First-principles data

1. In4AsP3 [P-43m], Ge_P center, 1/12 substitution: PBE (remark: doubtful) substitutional energy 1.30 eV
2. SnGe3Si8 [P1], O_i^0 center, calculated in a cell of 24 atoms: HSE06@PBE calculated largest energy gap near the Fermi level 0.635 eV, calculated gap between the highest occupied and lowest unoccupied levels 0.635 eV
3. portlandite (CaH2O2), atomically thin sheet, thickness of 4 layers: r2SCAN+D3(BJ) calculated E_g^dir 4.481 eV
4. Lu-Ga compound LuGa3 [Pm-3m]: LDA (remark: doubtful) electronic DOS in a window of about ±0.2 eV centered on the Fermi energy 0.384 states/eV per atom
5. Mo4SSe3Te4 [P3m1], Te_Se^0 center (site 2 of 3), calculated in a cell of 48 atoms: rVV10 calculated gap between the highest occupied and lowest unoccupied levels 0.172 eV
6. potassium copper sulfide (KCu3S2) [C2/m], (100) facet, t_film = 6.6 Å: LAK (remark: doubtful: it includes the strain energy of another functional's geometry) surface energy 0.37 J m-2
7. 4H-ZnS [P63mc], In substituting for Zn (site 1 of 2), 6.25% In: r²SCAN (remark: doubtful: the moment doesn't fit the electron count, so bands are partly filled on this k-mesh) net spin magnetization integrated over the cell 0.781 μB, highest spin magnetic moment among all atomic sites 0.212 μB
8. B1 SrSe(110) surface, t_film = 15.4 Å: LDA (remark: doubtful: it includes the strain energy of another functional's geometry) surface energy 0.88 J m-2
9. Al4Ga4P5As3 [Cm], Sn_P center (site 2 of 5), 1/10 substitution: r2SCAN0 (remark: doubtful) calculated largest energy gap near the Fermi level 1.232 eV, net spin magnetization integrated over the cell 0.000 μB, highest spin magnetic moment among all atomic sites 0.000 μB
10. PbSe [Cmcm], sheet, 4 layers: optB88-vdW (remark: doubtful) m_h* (harmonic average over directions) 0.190 m_e
11. GeSi3(11-20) surface [R3m], 9.7 Å thick hydrogen-passivated film: HSE06@PBE calculated band gap E_g 1.65 eV
12. As4P [Cm], Sb substituting for As (site 3 of 8), 1 in 24: PBE+D3(BJ) substitutional energy 0.22 eV
13. TiGe2O6 [C2], (001) surface, 5.8 Å film: HSE06 electron affinity (EA) 4.09 eV
14. barium lanthanum tantalum oxide (Ba2LaTaO6) [C2/m], Ta_i^0 center, calculated in a cell of 30 atoms: SCAN calculated largest energy gap near the Fermi level 1.900 eV, calculated gap between the highest occupied and lowest unoccupied levels 0.000 eV
15. Bi2OS2, atomically thin sheet: PBEsol valence band maximum below the vacuum level 5.06 eV
16. BN, neutral B vacancy in a sheet, 32-atom cell: PBE net spin magnetization integrated over the cell 3 μB, highest spin magnetic moment among all atomic sites 0.407 μB
17. demicheleite-(I) (BiSI) [Pnma], (010) facet, t_film = 4.2 Å: BLYP (remark: doubtful: it includes the strain energy of another functional's geometry) surface energy 0.06 J m-2
18. Ga2In4TeSe5 [Cm], atomically thin sheet, thickness of 2 layers: r2SCAN+D3(BJ) valence band maximum below the vacuum level 5.69 eV
19. pyrite-type PdAs2: LDA E_f -0.38 eV/atom
20. aluminum gallium arsenide (AlGa5As6) [Cm], (010) facet, t_film = 6.1 Å: LDA valence band maximum below the vacuum level 5.22 eV
21. zirconium tungsten carbide (ZrWC2) [R-3m], Hf_Zr center, 1/7 substitution: MACE-MPA-0 (machine-learned potential) substitutional energy -0.24 eV
22. AlGaN2 [P3m1], (11-20) surface, 6.3 Å film: HSE06@PBE calculated E_g^dir 3.413 eV
23. trigonal Cs3Sb2Br9 [P-3m1], Pb substituting for Sb, 1 in 4: HSE06 calculated largest energy gap near the Fermi level 2.402 eV, calculated gap between the highest occupied and lowest unoccupied levels 0.000 eV; vs expt.: undoped Cs3Sb2Br9 (trigonal, P-3m1): optical gap = 2.3 eV
24. rock salt ScN(110) surface [Fm-3m], t_film = 16.0 Å: HSE06 valence band maximum below the vacuum level 3.80 eV